Simulation summary

1. aqueous reaction Si(OH)3-CH3 + H2O (Si–C cleavage, low-k organosilicate cluster model), 1 further explicit water, in pure water, direct path with no adduct: DLPNO-CCSD(T)/CBS//B3LYP-D4 plus ωB97M-V/SMD solvation (remark: this method missed its lab check) complexation free energy at 25 °C (reactant complex minus separated reactants) 15.1 kJ mol⁻¹, Gibbs free energy of the TS relative to separated reactants, Si-O formation with Si-C cleavage and H transfer, at 25 °C 215.6 kJ mol⁻¹, relative Gibbs energy of the post-reaction complex (25 °C, separated reactants as zero) -73.0 kJ mol⁻¹
2. Si–Si scission by aqueous N(CH3)4⁺/OH⁻ in SiH(OH)2-SiH3 (Si cluster model), associative mechanism, 3 additional explicit waters, preformed etchant complex at 1 mol/L: ωB97M-V/SMD//B3LYP-D4 (remark: this method missed its lab check) complexation free energy at 25 °C (reactant complex minus separated reactants) -23.7 kJ mol⁻¹, ΔG for forming the first intermediate, an adduct, from the separate reactants at 25 °C 0.5 kJ mol⁻¹, G(TS2) − G(separated reactants) for the Si–Si bond-breaking step at 25 °C 5.9 kJ mol⁻¹, G(INT2) − G(separated reactants) at 25 °C (bond broken, new group on the center) -37.2 kJ mol⁻¹, free energy of the H-transfer transition state TS3 relative to the isolated reactants at 25 °C -29.9 kJ mol⁻¹, relative Gibbs energy of the post-reaction complex (25 °C, separated reactants as zero) -133.2 kJ mol⁻¹
3. aqueous-phase oxidative attack of H2SO5 on the Ge–Ge bond of a GeH2(OH)-GeH3 cluster representing germanium, extra explicit H2O: 3, etchant: 1 M and preassociated, oxidation: multistep: LC-ωPBE-D3(BJ)/SMD//B3LYP-D4 (remark: this method missed its lab check) complexation free energy at 25 °C (reactant complex minus separated reactants) 1.2 kJ mol⁻¹, activation free energy from the separated reactants to the first transition state (Ge–O bond formation) at 25 °C 22.2 kJ mol⁻¹, ΔG for forming the first intermediate, an adduct, from the separate reactants at 25 °C 18.1 kJ mol⁻¹, Gibbs free energy of the second transition state (H transfer) relative to the separated reactants at 25 °C 19.8 kJ mol⁻¹, G(INT2, adduct) − G(separated reactants) at 25 °C 10.5 kJ mol⁻¹, Gibbs energy of the third transition state relative to the separated reactants (2 Ge-O bonds form, Ge-Ge breaks, O-O breaks and H transfer, 25 °C) 138.1 kJ/mol
4. aqueous oxidation of the Si-Si bond of Si(OH)3-SiH2CH3 (a cluster model of carbon-doped silicon) by peracetic acid, 3 additional explicit water molecules, 1 M etchant, stepwise oxidation: ωB97M-V/C-PCM//B3LYP-D4 (remark: this method missed its lab check) complexation free energy at 25 °C (reactant complex minus separated reactants) 29.8 kJ mol⁻¹, ΔG_TS1 referenced to the separate reactants (Si–O bond making and H transfer, T = 25 °C) 78.5 kJ mol⁻¹, ΔG for forming the first intermediate, an adduct, from the separate reactants at 25 °C 76.1 kJ mol⁻¹, G(INT2, adduct) − G(separated reactants) at 25 °C 51.5 kJ mol⁻¹, relative Gibbs free energy G_rel of TS3 versus separated reactants, Si-O formation, Si-Si and O-O bond breaking and H transfer, 25 °C 78.4 kJ mol⁻¹, relative Gibbs energy of the post-reaction complex (25 °C, separated reactants as zero) -553.5 kJ mol⁻¹
5. HF2⁻-induced Si–Si cleavage of Si(SiH3)(OH)2-SiH3 in water (cluster model for Si), with 2 extra explicit water molecules and 1 M etchant, via an associative route: DLPNO-CCSD(T)/CBS//B3LYP-D4 plus ωB97M-V/SMD solvation (remark: this method missed its lab check) complexation free energy at 25 °C (reactant complex minus separated reactants) 10.9 kJ mol⁻¹, G_rel of the 1st TS (Si–F formation with 2-fold H transfer, 25 °C, separated reactants as reference) 54.0 kJ mol⁻¹, ΔG for forming the first intermediate, an adduct, from the separate reactants at 25 °C 32.9 kJ mol⁻¹, G(TS2) − G(separated reactants) for the Si–Si bond-breaking step at 25 °C 59.4 kJ mol⁻¹, G(INT2) − G(separated reactants) at 25 °C (bond broken, new group on the center) 38.8 kJ mol⁻¹, relative Gibbs energy of the post-reaction complex (25 °C, separated reactants as zero) -109.1 kJ mol⁻¹
6. cleavage of the Si–N bond of the silicon nitride cluster model Si(OH)3-NH2 by H3PO4 in aqueous solution, with 6 extra explicit water molecules and 1 M etchant, via an associative route: LC-ωPBE-D3(BJ)/SMD//B3LYP-D4 (remark: this method missed its lab check) complexation free energy at 25 °C (reactant complex minus separated reactants) -5.3 kJ mol⁻¹, ΔG(INT) vs. separated reactants (adduct, 25 °C) -27.4 kJ mol⁻¹, Gibbs free energy of TS2 (Si–N bond cleavage) relative to the separated reactants at 25 °C 6.2 kJ mol⁻¹, relative Gibbs energy of the post-reaction complex (25 °C, separated reactants as zero) -65.0 kJ mol⁻¹
7. B–O scission by aqueous F⁻ in borosilicate glass modeled as the B(OH)2–OSi(OH)3 cluster, with 2 extra explicit water molecules and 1 M etchant, via an associative route: LC-ωPBE-D3(BJ)/SMD//B3LYP-D4 (remark: this method missed its lab check) complexation free energy at 25 °C (reactant complex minus separated reactants) -5.1 kJ mol⁻¹, activation free energy from the separated reactants to the first transition state (B–F bond formation) at 25 °C 24.7 kJ mol⁻¹, ΔG(INT) vs. separated reactants (adduct, 25 °C) -8.5 kJ mol⁻¹, Gibbs free energy of TS2 (B–O bond cleavage) relative to the separated reactants at 25 °C 69.1 kJ mol⁻¹, relative Gibbs energy of the post-reaction complex (25 °C, separated reactants as zero) -4.7 kJ mol⁻¹
8. the aqueous cleavage of the Si-C bond of Si(OH)2F-CH3 (a cluster model of a low-k organosilicate) by OH⁻ with N(CH3)4⁺, 3 further explicit waters, etchant at 1 mol/L, its parts already together, associative path: ωB97M-V/C-PCM//B3LYP-D4 (remark: this method missed its lab check) complexation free energy at 25 °C (reactant complex minus separated reactants) -27.7 kJ mol⁻¹, activation free energy from the separated reactants to the first transition state (Si–O bond formation) at 25 °C 18.0 kJ mol⁻¹, ΔG(INT) vs. separated reactants (adduct, 25 °C) -13.5 kJ mol⁻¹, relative free energy of TS2 at 25 °C (Si-C cleavage and H transfer, separated reactants taken as zero) 98.0 kJ mol⁻¹, relative Gibbs energy of the post-reaction complex (25 °C, separated reactants as zero) -120.0 kJ mol⁻¹